DFT results

Formula	System	Theory	Remark	Result
cluster of 4 Au atoms on the bare InP(110) surface	lowest flat-lying form	r2SCAN+rVV10	the flat form isn't level	smallest Au-Au separation within the cluster 2.58 Å; shortest interatomic distance to P in the surface 2.29 Å; overall charge state of the cluster from Bader charge analysis -0.71 e; total Hirshfeld spin moment of the cluster 0.0 μB; metal–support adhesion energy of the whole cluster, with the free cluster held in its adsorbed shape (positive if bound) 6.67 eV
the reaction Co(Me-amd)2(g) + 4 HCOOH(g) → Co(s) + 4 HCN(g) + 8 CO(g) + 11 H2(g)	Me-amd: N,N'-dimethylacetamidinate	ωB97M(2) with measured sublimation enthalpies	the same calculation in ωB97M-V missed its lab check	heat of reaction at 298 K (ΔH) 10.89 eV
a Ga vacancy with added 3 H near the interface of Al2SiO5 on GaN(0001)	3.5 Å into the GaN from interface 1, the Ga face, (0001), of GaN against Al2SiO5	DFT (r2SCAN)	one site in one model; the defect moves or rebonds away from this site; includes a wider rearrangement of the stack; an unsure charge correction; its depth differs with its charge; not checked against measurements	total binding energy with respect to 3 isolated H atoms (positive = stable), with the charge state held at +4 10.59 eV; total binding energy with respect to 3 isolated H atoms (positive = stable), with the charge state held at +3 9.70 eV; total binding energy with respect to 3 isolated H atoms (positive = stable), with the charge state held at +2 9.51 eV; energy released on binding 3 free H atoms, EF = E_VBM of GaN 11.89 eV
amorphous H12Si108 (a-Si:H, 10 at.% H)	reaction Si-Si + H2S → Si-SH + H-Si of one molecule with one Si-Si bond, at one 2.39 Å bond picked for a low transition state, with the attacked Si bonded to 4 Si, and the leaving Si to 4 Si at angles of 94°, 120° and 124° to the bond	r2SCAN+rVV10	a learned potential made the glass; other bonds change too; some cells of the glass have a lower form	zero-point energy correction to the transition-state energy relative to the free gas and the empty glass -0.05 eV
amorphous In-Ga oxide (In:Ga = 1:1)	O atom (bonded to 3 In and 1 Ga at 1.87 to 2.45 Å), defect-free, quenched sample 5	DFT (r2SCAN)	such values missed their lab check; a learned potential made the glass	C_Q (e²qQ/h) of ¹⁷O 2.62 MHz; electric-field-gradient (EFG) asymmetry η 0.27
a-In-Zn-O (cation ratio In:Zn = 2:1)	In atom (bonded to 6 O; 3.93 Å from the defect) at interstitial H (charge -1; as H on metal; nearest metals In at 1.8 Å, In at 2.1 Å, In at 2.4 Å, Zn at 3.0 Å and Zn at 3.1 Å)	HSE06 on r2SCAN geometries	such values missed their lab check, which had only other elements; a learned potential made the glass; usually not the lowest form at this charge	C_Q (e²qQ/h) of ¹¹⁵In 112 MHz
pristine rutile GeO2(110) after adsorption of 1.9 HBr/nm²	1.07 nm² cell	r2SCAN+rVV10	sensitive to the slab's thickness	vacuum level offset between the modified and unmodified surfaces (modified minus unmodified), referenced to the bulk-like region of the slab -0.24 eV
adlayer of Me-amd on Al/Cu-terminated η2-CuAl(001) (axes b < c < a)	1.23 nm² cell, Me-amd: N,N'-dimethylacetamidinate	r2SCAN+rVV10//rev-vdW-DF2	not checked against measurements; the surface itself rearranges; at best metastable in rev-vdW-DF2; may be far too high, as forms that rebuild the surface were set aside	average formation energy ΔE_form per adsorbed species at 4.9 adsorbates/nm², with gaseous CH4, NH3 and H2 as references 4.30 eV